First-principles data

Within DD-PBE0, an interstitial N2 molecule in 3:1:1 amorphous In-Ga-Zn oxide (ratio In:Ga:Zn) (at a site beside a void where it rests at charge 0 as an N2 molecule, with N bonded to In at 2.62 Å, and N bonded to no metal, Fermi level at the conduction band minimum, against N2 gas) (remark: a learned potential made the glass; not checked against measurements; without dispersion; one site in one model) is found to have a formation energy (charge 0) of 1.43 eV.
TaRh2 [#62] (r2SCAN structure, axes b < a < c) was studied in r²SCAN with spin–orbit coupling, where its product ρλ of resistivity and mean free path (constant mean free path, along a) equals 33.2 ×10⁻¹⁶ Ω m², its product ρλ of resistivity and mean free path (constant mean free path, along b) equals 26.6 ×10⁻¹⁶ Ω m², its product ρλ of resistivity and mean free path (constant mean free path, along c) equals 20.9 ×10⁻¹⁶ Ω m² and its product ρλ of resistivity and mean free path (constant mean free path, from the conductivity's mean over directions) equals 26.0 ×10⁻¹⁶ Ω m².